Computed values

Compound & Space group & Method & Remark & Result & experimental value \\
\hline
C5CrHf2Nb2 & R3m & SevenNet-l3i5 (machine-learned potential) & without LO-TO splitting & highest zone-center phonon frequency 683 cm-1 & - \\
CrNbO4 & Cmmm & PW91 & - & density of states within about 0.2 eV of the Fermi level 0.175 states/eV per atom; spin polarisation near the Fermi level 85.26 %; largest spin moment on one atom 2.576 μB & - \\
dhcp Al & - & DFT (r2SCAN) & - & bulk modulus 92 GPa & Al (Fm-3m): bulk modulus = 70 GPa (approximate) \\
SnTi2SiO8 & Cmm2 & DFT (PBE) & - & mean electron effective mass 1.54 m_e & - \\